{"formula": "α-Al2O3", "case": "manganese in an interstitial position, q = +3, S = 2/2, n_def = 1×10²⁰ cm⁻³, without phonon–carrier scattering, orientational average", "xc": "HSE06 (partly with r²SCAN force constants) + T-matrix and Boltzmann transport", "remark": "the same calculation in r2SCAN missed its lab check on dopants that give free carriers; the defect's scattering is probably a little low; leaves out scattering by the defect's spin or reorientation", "lattice thermal conductivity at 200 K [W/(m K)]": 44.3, "lattice thermal conductivity at 400 K [W/(m K)]": 20.4, "lattice thermal conductivity at 600 K [W/(m K)]": 14.0}
{"formula": "Re2 cluster adsorbed on monolayer MoSe2", "case": "best structure from the search, no reaction with the substrate", "xc": "HSE06+D3(BJ)//r²SCAN+rVV10", "remark": "the same calculation in r2SCAN+rVV10 missed its lab check; rests on an intact structure that is metastable against reacting with the surface", "binding energy per atom against isolated adatoms (positive if bound) [eV]": 1.34, "energy to detach one atom as an isolated adatom [eV]": 2.69, "binding energy per atom against free atoms (positive if bound) [eV]": 2.59}
{"formula": "MgAl2O4 spinel", "sg": "Fd-3m", "case": "cobalt in an interstitial position", "xc": "r2SCAN", "remark": "a lower state may be missing", "unpaired electrons (charge +4)": 1, "unpaired electrons (charge +3)": 0.0, "unpaired electrons (charge +2)": 3, "unpaired electrons (charge +1)": 2, "unpaired electrons (charge 0)": 1, "unpaired electrons (charge -1)": 0.0}
{"formula": "otherwise Cl-covered Si(001)-(2×1) with SB steps (rebonded)", "case": "reaction Br* + H* → HBr(g) (recombinative desorption) at two neighbouring rebonded atoms at a step's foot (Ge-Br and Ge-H), surface cell area 4.73 nm²", "xc": "HSE06-D3(BJ)//r²SCAN+rVV10", "remark": "not checked against measurements", "reaction energy (to the separated products) [eV]": 2.56}
{"formula": "wurtzite AlN", "sg": "P63mc", "case": "Na on Al's site, charge +2, spin 1, about C3v symmetry, nucleus: N with 3 Al at 1.91 Å and 1 Na at 2.28 Å, 3.58 Å from the atom with the most spin", "xc": "HSE06", "remark": "the ground state is unsure; may be spin-contaminated", "principal ¹⁴N hyperfine value (smallest in size) [MHz]": 7.83, "principal ¹⁴N hyperfine value (middle in size) [MHz]": 7.83, "principal ¹⁴N hyperfine value (largest in size) [MHz]": -43.5, "core-polarization part of the isotropic ¹⁴N hyperfine coupling [MHz]": 16.9}
{"formula": "gaseous TaCl4(NC4H8)", "case": "name: tetrachloro(pyrrolidino)tantalum", "xc": "G0W0@ωB97X-D3(BJ)//ωB97X-D3(BJ)", "remark": "not checked against measurements", "binding energy of occupied level 13 (counted from the highest, with levels of like energy grouped) [eV]": 13.6, "binding energy of occupied level 14 (counted from the highest, with levels of like energy grouped) [eV]": 14.1, "binding energy of occupied level 15 (counted from the highest, with levels of like energy grouped) [eV]": 14.4, "binding energy of occupied level 16 (counted from the highest, with levels of like energy grouped) [eV]": 15.1, "binding energy of occupied level 17 (counted from the highest, with levels of like energy grouped) [eV]": 15.6, "binding energy of occupied level 18 (counted from the highest, with levels of like energy grouped) [eV]": 17.4}
{"formula": "Si_C near the 4H-SiC(11-20)/SiO2 interface", "case": "4H-SiC side of interface 1, depth 3.8 Å, site with 4 Si neighbors", "xc": "HSE06", "remark": "one site in one model", "net spin moment (charge state +1) [μB]": 1, "length of the Si atom's shortest bond, to Si (charge state +1) [Å]": 2.166, "intrinsic atomic orbital (IAO) charge of the Si atom (charge state +1) [e]": -0.12, "largest Hirshfeld spin of one atom, on Si (charge state +1) [μB]": 0.23}
{"formula": "gaseous PMe2Ph", "case": "name: dimethyl(phenyl)phosphine", "xc": "binary-encounter-Bethe (BEB) theory on G0W0 levels//ωB97X-D3(BJ)", "remark": "not checked against measurements", "total electron-impact ionization cross section at 70 eV [Å²]": 24.6, "total electron-impact ionization cross section at 100 eV [Å²]": 23.5, "total electron-impact ionization cross section at 200 eV [Å²]": 18.2, "total electron-impact ionization cross section at 500 eV [Å²]": 10.5, "total electron-impact ionization cross section at 1000 eV [Å²]": 6.31}
{"formula": "hexagonal GaN", "sg": "P63mc", "case": "gallium recoil atom, wurtzite, PKA coordinated by 4 N, 192-atom box at 0 K, initial velocity along [-0.52 1 -0.48 0.13], 41° from the closest bond, line of flight 0.5 Å from the Ga atom 3.2 Å in front", "xc": "r²SCAN molecular dynamics", "remark": "not checked against measurements; from the kinematics of one head-on collision with a free atom", "minimum H ion energy to give the threshold recoil (for any lasting damage) [eV]": 797, "minimum He ion energy to give the threshold recoil (for any lasting damage) [eV]": 218, "minimum B ion energy to give the threshold recoil (for any lasting damage) [eV]": 96.4, "minimum F ion energy to give the threshold recoil (for any lasting damage) [eV]": 66.6, "minimum Ar ion energy to give the threshold recoil (for any lasting damage) [eV]": 48.4, "minimum As ion energy to give the threshold recoil (for any lasting damage) [eV]": 44.9}
{"formula": "initially bare rutile SnO2(110) surface at HF coverage of 4.7 nm⁻²", "case": "removal of one surface atom as SnF4(g), surface unit cell of 1.29 nm²", "xc": "r²SCAN+rVV10", "remark": "not checked against measurements; an upper bound; sensitive to the slab's thickness", "removal energy (at the easiest site found, with any ligands taken from the surface) [eV]": 8.28}
{"formula": "Si-Si scission by HF(aq) (Si model cluster: SiF3-SiH(SiH3)2)", "case": "plus 3 explicit H2O, etchant conc. 1 M, proceeding associatively", "xc": "LC-ωPBE-D3(BJ)/SMD//B3LYP-D4", "remark": "this method missed its lab check; no saddle was found, so a constrained structure stands in for it", "Gibbs energy of the third transition state relative to the separated reactants (Si-O forms and 2 H transfers, 25 °C) [kJ/mol]": 105.5}
{"formula": "ZnTe", "sg": "F-43m", "case": "vanadium (V, which isn't a vacancy) on Zn's site", "xc": "r²SCAN+rVV10 with HSE06 band edges", "remark": "this method missed its lab check on levels", "zero phonon line (electron capture at charge +1) [eV]": 1.51, "relaxation energy (electron capture at charge +1) [eV]": 0.22, "mean phonon energy (electron capture at charge +1) [meV]": 17, "lower bound on the Huang Rhys factor (electron capture at charge +1)": 13.0, "classical barrier to nonradiative capture (electron capture at charge +1) [eV]": 1.86, "emission width at 300 K (electron capture at charge +1) [eV]": 0.26}
{"formula": "InGaZnO4 (R3m) with La on 11.1% of the Zn sites (1.4×10²¹ cm⁻³)", "case": "crystal with Ga and Zn in separate layers, periodic array of neutral dopants, at the undoped r2SCAN lattice, no spin-orbit coupling", "xc": "r2SCAN", "remark": "not checked against measurements", "band velocity relative to the undoped band's (corrected for the array's band folding, at the Fermi surface)": 0.99, "spectral weight kept by the unfolded band (at the Fermi surface) [%]": 94, "share of the band on La (at the Fermi surface) [%]": 1.1, "share of the band on the replaced atom before doping (at the Fermi surface) [%]": 0.8}
{"formula": "HfO2, polar orthorhombic phase (Pca21)", "case": "+3% biaxial strain relative to the polar phase's (101) plane, lowest-energy orientation for this phase", "xc": "PBEsol", "remark": "not checked against measurements", "energy relative to the polar Pca21 film [meV per formula unit]": 0.0}
{"formula": "trifluoroacetylacetone (enol) adsorbed on bare monoclinic ZrO2(-111)", "case": "molecular adsorbate, areal density 0.75 nm⁻²", "xc": "HSE06-D3//r²SCAN+rVV10", "remark": "not checked against measurements; at best metastable, as a reacted form is lower in r2SCAN+rVV10", "adsorption energy (negative if bound) [eV]": -2.39}
{"formula": "bare (010) facet of the β polymorph of Ga2O3", "case": "ordered monolayer of the phosphonic acid C6H7O3P (R-PO(OH)2 → RPO3H* + H*, R = phenyl, H* on a surface anion), areal density 2.91 nm⁻², 2-molecule supercell", "xc": "r²SCAN+rVV10 on rev-vdW-DF2 geometries", "remark": "not checked against measurements; the uncoated surface has a lower, rebuilt form; protons moved, so the layer isn't quite the equation's product; includes a rearrangement of the surface", "reaction energy per molecule (from the uncoated surface and the gas, negative if favourable) [eV]": -4.56}